{"compound": "Hf3TaC4", "space_group": "#221", "method": "DFT (PBEsol)", "D(E) averaged from about 0.2 eV below to about 0.2 eV above EF [states/eV per atom]": 0.179, "GH [GPa]": 206.4, "E_VRH [GPa]": 496.0, "C11 [GPa]": 586.6, "C12 [GPa]": 121.8, "C44 [GPa]": 190.7}
{"compound": "Sn3P4", "space_group": "#215", "method": "mBJ", "remark": "doubtful", "CBM effective mass [mₑ]": 0.36}
{"compound": "CrPt2In", "space_group": "#123", "system": "+2.4% biaxial strain parallel to (001), zero out-of-plane strain", "method": "MN15-L", "maximum atom-resolved spin moment [μB]": 4.042}
{"compound": "MgCuSTe", "space_group": "#123", "system": "P = 1.5 GPa", "method": "MS-B86bl", "refractive index at a wavelength of 589 nm": 1.755, "extinction coefficient at 589 nm": 0.828, "refractive index at a wavelength of 193 nm": 2.137, "extinction coefficient at 193 nm": 1.791}
{"compound": "MgPbBi2", "space_group": "#123", "method": "DFT (PBEsol)", "D(E) averaged from about 0.2 eV below to about 0.2 eV above EF [states/eV per atom]": 0.492, "Fermi velocity averaged over the Fermi surface [10⁵ m/s]": 9.156}
{"compound": "CaMgCo2Si2", "space_group": "P-3m1", "system": "at 6 GPa", "method": "PET-OMat-S (machine-learned potential)", "mean atomic volume [Å3/atom]": 15.2}
{"compound": "AuSi4", "space_group": "#68", "method": "HSE06 hybrid DFT", "computed electronic band gap [eV]": 0.00}
{"compound": "Cr2HfZr2S8", "space_group": "#12", "method": "PET-OMat-S (machine-learned potential)", "frequency of the lowest Γ-point optical mode (negative values denote imaginary frequencies) [1/cm]": 91.68}